[r²SCAN+rVV10 and r²SCAN] C10H8ClCuN2S [P-1]: electron Frohlich coupling = 2.99, electron polaron binding = 84 meV, electron polaron mass = 12 m_e, hole Frohlich coupling = 3.31, hole polaron binding = 96 meV, hole polaron mass = 18 m_e
[r2SCAN] Cu2CdGeTe2S2 [C2]: electron Frohlich coupling = 0.125, electron polaron binding = 3.2 meV, electron polaron mass = 0.089 m_e, hole Frohlich coupling = 0.275, hole polaron binding = 6.9 meV, mean longitudinal polar phonon = 25 meV
[r2SCAN] Na3Al(HPO4)(PO4)(OH) [C2/m]: electron Frohlich coupling = 3.81, electron polaron binding = 209 meV, electron polaron mass = 1.3 m_e, mean longitudinal polar phonon = 52 meV
[r2SCAN] AuGeP [C2]: electron Frohlich coupling = 0.069, electron polaron binding = 1.2 meV, electron polaron mass = 0.24 m_e, mean longitudinal polar phonon = 18 meV
[r2SCAN] KAgCO3 [Ibca]: electron Frohlich coupling = 4.30, electron polaron binding = 169 meV, electron polaron mass = 6.3 m_e, hole Frohlich coupling = 5.69, mean longitudinal polar phonon = 37 meV
[r2SCAN] zinc monoxide [F-43m]: electron Frohlich coupling = 0.690, electron polaron binding = 48 meV, electron polaron mass = 0.21 m_e, hole Frohlich coupling = 1.85, hole polaron binding = 131 meV, hole polaron mass = 2.4 m_e
[r²SCAN+rVV10 and r²SCAN] frolovite (calcium tetrahydroxyborate): electron Frohlich coupling = 2.52, electron polaron binding = 195 meV, electron polaron mass = 0.89 m_e, hole Frohlich coupling = 7.74, mean longitudinal polar phonon = 75 meV
[r2SCAN] copper magnesium gallium selenide CuMg2GaSe4 [I-42m]: electron Frohlich coupling = 0.370, electron polaron binding = 13 meV, electron polaron mass = 0.18 m_e, hole Frohlich coupling = 0.984, hole polaron binding = 36 meV, mean longitudinal polar phonon = 36 meV
[r2SCAN] Rb2SnO2 [P212121]: electron Frohlich coupling = 4.76, electron polaron binding = 144 meV, hole Frohlich coupling = 5.24, hole polaron binding = 160 meV, hole polaron mass = 8.0 m_e, mean longitudinal polar phonon = 28 meV
[r²SCAN+rVV10 and r²SCAN] Ca3AsP [P21/c]: electron Frohlich coupling = 0.801, electron polaron binding = 26 meV, electron polaron mass = 0.37 m_e, hole Frohlich coupling = 1.58, hole polaron binding = 51 meV, hole polaron mass = 1.5 m_e
[r²SCAN+rVV10 and r²SCAN] caesium magnesium chloride [P63/mmc]: electron Frohlich coupling = 3.36, electron polaron binding = 79 meV, electron polaron mass = 0.77 m_e, hole Frohlich coupling = 7.74, mean longitudinal polar phonon = 22 meV
[r2SCAN] magnesium indium niobium nitride Mg2InNbN4 [Pmn21]: electron Frohlich coupling = 1.44, electron polaron binding = 117 meV, electron polaron mass = 1.8 m_e, mean longitudinal polar phonon = 80 meV
[r2SCAN] sodium indium selenide NaInSe2 [R-3m]: electron Frohlich coupling = 1.29, electron polaron binding = 34 meV, electron polaron mass = 0.46 m_e, hole Frohlich coupling = 2.02, hole polaron binding = 54 meV, hole polaron mass = 1.2 m_e
[r²SCAN+rVV10 and r²SCAN] Sr3SbP [Pnma]: electron Frohlich coupling = 1.16, electron polaron binding = 21 meV, electron polaron mass = 0.29 m_e, hole Frohlich coupling = 1.94, hole polaron binding = 37 meV, hole polaron mass = 1.0 m_e
[r2SCAN] strontium chromium nitride Sr2CrN3 [P-1]: electron Frohlich coupling = 2.26, electron polaron binding = 105 meV, electron polaron mass = 2.3 m_e, mean longitudinal polar phonon = 45 meV
[r2SCAN] AgSiP [R3m]: electron Frohlich coupling = 0.043, electron polaron binding = 1.3 meV, electron polaron mass = 0.18 m_e, hole Frohlich coupling = 0.085, hole polaron binding = 2.5 meV, hole polaron mass = 0.37 m_e
[r2SCAN] digold trioxide [Fdd2]: electron Frohlich coupling = 0.240, electron polaron binding = 16 meV, electron polaron mass = 1.0 m_e, hole Frohlich coupling = 0.364, hole polaron binding = 24 meV, hole polaron mass = 2.4 m_e
[r²SCAN+rVV10 and r²SCAN] In2AsP [P-4m2]: electron Frohlich coupling = 0.076, electron polaron binding = 2.7 meV, electron polaron mass = 0.043 m_e, hole Frohlich coupling = 0.241, hole polaron binding = 8.6 meV, mean longitudinal polar phonon = 36 meV
[r²SCAN+rVV10 and r²SCAN] C12H18BaN8O10 [C2]: electron Frohlich coupling = 12.2, mean longitudinal polar phonon = 35 meV
[r²SCAN+rVV10 and r²SCAN] Ba2AuSb [Fm-3m]: electron Frohlich coupling = 0.399, electron polaron binding = 6.0 meV, electron polaron mass = 0.20 m_e, mean longitudinal polar phonon = 15 meV
[r²SCAN+rVV10 and r²SCAN] CaLaPS [R3m]: electron Frohlich coupling = 0.985, electron polaron binding = 38 meV, electron polaron mass = 0.45 m_e, hole Frohlich coupling = 1.43, hole polaron binding = 55 meV, hole polaron mass = 1.2 m_e
[r²SCAN+rVV10 and r²SCAN] potassium tetraselenoantimonate [R3c]: electron Frohlich coupling = 2.05, electron polaron binding = 40 meV, electron polaron mass = 1.0 m_e, hole Frohlich coupling = 2.83, hole polaron binding = 57 meV, hole polaron mass = 2.4 m_e
[r²SCAN+rVV10 and r²SCAN] HgCN2 [P21/c]: electron Frohlich coupling = 4.19, electron polaron binding = 119 meV, electron polaron mass = 4.1 m_e, hole Frohlich coupling = 3.49, hole polaron binding = 102 meV, hole polaron mass = 2.6 m_e
[r2SCAN] lead metaarsenite [P21/c]: electron Frohlich coupling = 2.78, electron polaron binding = 126 meV, electron polaron mass = 1.6 m_e, hole Frohlich coupling = 3.49, hole polaron binding = 172 meV, mean longitudinal polar phonon = 45 meV